Computed values

DFT (PBE) run on GeN₄Si₂ [P2₁/m], +1.6% (001) biaxial strain, out-of-plane dimension fixed finished: hole effective mass mh* harmonically averaged over directions = 1.141 m0, mean in-plane stress (negative in compression) = 7.543 GPa
GFN1-xTB (tight binding) run on C₅Si₄Sn [P3m1], under uniaxial strain of +1.5% in the [112̄0] direction finished: theoretical direct gap Eg,dir = 2.486 eV
DFT (PBE) run on wurtzite GeSi (remark: doubtful: it includes the strain energy of another functional's geometry) finished: relative energy vs. the Cm polymorph = 24.07 meV atom⁻¹
r2SCAN meta-GGA run on AsGeNPb [P3m1], in the PbTiNAs lattice finished: electronic density of states near the Fermi level (within about 0.2 eV) = 0.310 states/eV per atom, mean carrier speed at the Fermi energy = 9.430 10⁵ m/s
WC run on ReO3-type O₃W finished: wavenumber of the lowest-lying optical phonon at the Brillouin zone centre (negative if imaginary) = -273.3 cm^-1
DFT (PBE) run on Mo₅N₆Zr [C2/m], in the ZrTi₅N₆ lattice finished: electronic density of states near the Fermi level (within about 0.4 eV) = 0.540 states/eV per atom
r2SCAN meta-GGA run on Sc₃Tl [Pm3̄m] finished: K0 = 64 GPa
DFT (PBEsol) run on Be₁₂Pt [I4/mmm], under uniaxial strain of +1.5% in the [001] direction finished: electronic density of states near the Fermi level (within about 0.4 eV) = 0.152 states/eV per atom